Calculated properties

1. Ca2Si (Fm-3m): DFT-r2SCAN averaged Ca self-IFC 63 N/m, averaged Si self-IFC 80 N/m
2. Ca2ZrTiGe2O10 (P-1), electrons: HSE06+SOC absolute Seebeck coefficient S(T = 900 K) at doping level N = 1e+18 cm⁻³ -771 uV/K, absolute Seebeck coefficient S(T = 900 K) at doping level N = 1e+19 cm⁻³ -572 uV/K, absolute Seebeck coefficient S(T = 900 K) at doping level N = 1e+20 cm⁻³ -375 uV/K, absolute Seebeck coefficient S(T = 900 K) at doping level N = 1e+21 cm⁻³ -184 uV/K
3. ScTaO4 (C2/c), holes: HSE06+SOC maximum power factor per unit relaxation time (PF/τ) at room temperature 14 ×10¹⁰ W/(m K² s), maximum power factor per unit relaxation time (PF/τ) at 600 K 26 ×10¹⁰ W/(m K² s), maximum power factor per unit relaxation time (PF/τ) at 900 K 34 ×10¹⁰ W/(m K² s)
4. LiAuF6 (R-3): DFT-r2SCAN enthalpy of formation -1.6 eV per atom
5. Ni2GaSe2S (Cc), at 300 K: DFT-r2SCAN 50% thermal conductivity accumulation frequency at 100 nm grain size 55 cm-1, 90% thermal conductivity accumulation frequency at 100 nm grain size 118 cm-1
6. CaFe2O4-type BaDy2O4, at a temperature of 300 K: DFT-r2SCAN median speed of the phonons responsible for heat conduction along the hardest heat-flow direction 2.0 km s⁻¹, median relaxation time of heat-carrying phonons along the lowest-κ direction 24 ps
7. Sb6O5F8 (P1): r2SCAN+rVV10 and r2SCAN maximum longitudinal piezoelectric stress coefficient 1.51 C/m², magnitude of the piezoelectric charge constant under hydrostatic pressure 32.1 pC/N, square of the maximum thickness-mode electromechanical coupling factor 42.1 %
8. SnVO4 (I4_1md): r2SCAN+U switching energy barrier ΔE (upper limit) 272 meV/atom
9. Nb5S4 (I4/m): DFT-r2SCAN energy of the highest-frequency phonon mode 45 meV
10. Na2PdO3 (C2/m), at a temperature of 300 K: DFT-r2SCAN lattice thermal conductivity κL of an individual 100 nm crystallite along the a axis 10 W m⁻¹ K⁻¹, b-axis κph within one 100 nm crystallite 9.3 W m⁻¹ K⁻¹, c-axis κph within one 100 nm crystallite 5.1 W m⁻¹ K⁻¹
11. Mg4AuIn2 (I4/mmm): DFT-r2SCAN λe-ph 0.34, proportion of the total e-ph coupling strength λ carried by the three lowest-lying branches 25 %, Tc 0.00 K, Tc (anisotropic) 0.00 K, phonon-enhanced Sommerfeld coefficient 6.6 mJ/(K² mol of formula units), electronic density of states N(EF) for both spin directions 0.30 per eV per atom
12. rock salt RbI (Fm-3m): r2SCAN+rVV10 largest phonon frequency in the Brillouin zone 107 cm-1, highest Γ-point LO phonon wavenumber 107 cm-1, first moment of the normalized phonon density of states 62 cm-1, TD derived from the average phonon frequency 118 K, maximum phonon gap 0 cm-1, zero-point energy 11.5 meV/atom; vs experiment: zone-centre LO phonon 106 cm⁻¹ (at 77 or 295 K), Debye temperature 115 K (measured at about half the Debye temperature)
13. RbSc5Te8 (C2/m): r2SCAN+rVV10 averaged Rb self-IFC 11 N/m, averaged Sc self-IFC 102 N/m, averaged Te self-IFC 88 N/m
14. AgMgNiF6 (C2/c): r2SCAN+U (remark: without LO-TO splitting) top zone-centre optical mode 520 cm-1
15. ordered Cs0.5K0.5YbP (P4mm): r2SCAN+rVV10 (remark: may be too low, without LO-TO splitting) largest phonon frequency in the Brillouin zone 241 cm-1
16. Ba2YScS5 (Cmc2_1): r2SCAN+rVV10 √⟨u_a²⟩ of Sc at 298 K 0.085 Å, rms vibrational amplitude of Sc in the b direction at 298 K 0.102 Å, 298 K rms displacement ⟨u_c²⟩^(1/2) of scandium atoms 0.105 Å, √⟨u_a²⟩ of S at 298 K 0.096 Å, rms vibrational amplitude of S in the b direction at 298 K 0.090 Å, 298 K rms displacement ⟨u_c²⟩^(1/2) of sulfur atoms 0.103 Å